Calculated properties

According to DFT-LDA, Be4S3O (space group Cm) (remark: doubtful: it includes the strain energy of another functional's geometry) has an energy of mixing ΔE_mix (reference states: BeO and BeS, both in space group P63mc) of 199.9 meV per atom.